Simulation summary

We ran r²SCAN on a near-interface O vacancy complexed with 2 F atoms at o-HfO<sub>2</sub>(100)/a-SiO<sub>2</sub> (0.7 Å into the orthorhombic HfO2 from interface 1) (remark: one site in one model; includes a wider rearrangement of the stack; the same calculation in HSE06 missed its lab check) and found that its position of the +1/0 level above the valence-band top of orthorhombic HfO<sub>2</sub> is 0.99 eV.